compound & space group & method & result \\
\hline
tetragonal TiAg₆Al₂ (0 0 1) & I4/mmm & DFT (r2SCAN) & vacuum work function 4.23 eV \\
triclinic Sr₂B₅O₉(OH)·H₂O & P1 & DFT (r2SCAN) & net magnetization 0.00 μ_B/atom \\